Computed values

Ag1 Cu1 Ge2 La1(100) surface in I-4m2, #119, 6.4 Å thick film | DFT (LDA) | theoretical bandgap energy: 0.0 eV